- C6CrGe3Ta2 (P3m1), lattice fixed to that of Ta2TiGe3C6: DFT (LDA) N(E) within ~0.4 eV of EF 0.392 states/eV per atom, spin polarization ratio near the Fermi energy 19.27 %, maximum local spin moment 1.817 Bohr magnetons
- m-Nb12O29, (100) in-plane biaxial strain of +0.8%: DFT (r2SCAN) N(E) within ~0.4 eV of EF 0.178 states/eV per atom, E_strained − E_unstrained 1.596 meV atom⁻¹, mean biaxial stress (tension positive) 2.257 GPa
- ClISc (P1), (001) in-plane biaxial strain of -1.5%: rev-vdW-DF2 (remark: doubtful: the average over energy may be far from the value at the Fermi level itself, and can even change the other way) N(E) within ~0.4 eV of EF 0.675 states/eV per atom
- Ag3CdTi4Zr4 (I4mm), lattice fixed to that of Zr4Ti4CuAg3: DFT-PBEsol N(E) within ~0.4 eV of EF 0.877 states/eV per atom
- Cu2HgSiSeTe3 (Cc): DFT-PBEsol N(E) within ~0.4 eV of EF 0.329 states/eV per atom, energy difference ΔE with respect to the Cm arrangement having 67% dissimilar-atom pairs 84.19 meV atom⁻¹
- Ta4Co7Ag (R-3m): DFT (r2SCAN) N(E) within ~0.4 eV of EF 1.059 states/eV per atom, spin polarization ratio near the Fermi energy -2.11 %, maximum local spin moment 1.633 Bohr magnetons
- I2Zr (R-3): r2SCAN+D3(BJ) N(E) within ~0.4 eV of EF 0.683 states/eV per atom, energy relative to the R3m phase 63.27 meV atom⁻¹
- Pb2CdSnTe4 (Imma), Imma order with 62% unlike pairs: DFT (LDA) (remark: doubtful) N(E) within ~0.4 eV of EF 0.143 states/eV per atom
- HfSi8Ti2Zr (Pm), (100) in-plane biaxial strain of -1.6%: optB88-vdW N(E) within ~0.4 eV of EF 0.289 states/eV per atom
- CoPbS2 (P4/nmm), spins antiparallel between neighbouring (100) planes: AM05 N(E) within ~0.4 eV of EF 0.590 states/eV per atom
- AlCo8NbTi2 (Fmmm), (001) in-plane biaxial strain of -1%: DFT (r2SCAN) N(E) within ~0.4 eV of EF 0.858 states/eV per atom, E_strained − E_unstrained 2.622 meV atom⁻¹, mean biaxial stress (tension positive) -3.626 GPa
- SbTeSe4 (C2/c): rev-vdW-DF2 N(E) within ~0.4 eV of EF 0.374 states/eV per atom
- NbVS4 (C2/m): r2SCAN+D3(BJ) N(E) within ~0.4 eV of EF 0.297 states/eV per atom, spin polarization ratio near the Fermi energy -54.30 %, maximum local spin moment 1.206 Bohr magnetons
- Ir8Li3CuGe4 (I4/mmm): DFT (r2SCAN) N(E) within ~0.4 eV of EF 0.282 states/eV per atom
- Mn3Pt5 (P2/m): DFT-PBEsol N(E) within ~0.4 eV of EF 0.683 states/eV per atom, maximum local spin moment 3.611 Bohr magnetons
- AuBF5 (P4/n): rVV10 (remark: doubtful: differences from other cells or methods may come from unequal k-meshes, smearings or other settings) N(E) within ~0.4 eV of EF 0.198 states/eV per atom
- CoFe10Pt (P-1): DFT-PBEsol N(E) within ~0.4 eV of EF 0.795 states/eV per atom, spin polarization ratio near the Fermi energy -4.08 %, maximum local spin moment 2.625 Bohr magnetons
- Hf4Ir4Mo3WZr4 (P-43m), (001) in-plane biaxial strain of +3%: DFT-PBEsol N(E) within ~0.4 eV of EF 0.808 states/eV per atom, E_strained − E_unstrained 34.38 meV atom⁻¹, mean biaxial stress (tension positive) 10.22 GPa
- GeNb2Si2TaTi3 (Imm2): DFT-PBEsol N(E) within ~0.4 eV of EF 0.777 states/eV per atom, total energy with respect to the Amm2-ordered phase -0.130 meV atom⁻¹
- VHf3S4Te4 (P3m1), +3.6% shear strain between [11-20] and [0001]: DFT (LDA) N(E) within ~0.4 eV of EF 0.432 states/eV per atom, spin polarization ratio near the Fermi energy 19.12 %, maximum local spin moment 0.906 Bohr magnetons
- NiPtZn10 (Imm2): DFT (r2SCAN) N(E) within ~0.4 eV of EF 0.272 states/eV per atom
- Au9CuNi2 (Cmmm), lattice fixed to that of Au9CuAg2: DFT (r2SCAN) N(E) within ~0.4 eV of EF 0.662 states/eV per atom
- CoCu3Ni12 (P4/mmm): DFT (r2SCAN) N(E) within ~0.4 eV of EF 1.047 states/eV per atom, spin polarization ratio near the Fermi energy -67.66 %, Hill shear modulus 93.55 GPa, E_VRH 244.3 GPa, elastic constant C11 278.1 GPa, elastic constant C12 174.0 GPa
- NbSn2 (Fddd), at 3 gigapascals: DFT (LDA) N(E) within ~0.4 eV of EF 0.524 states/eV per atom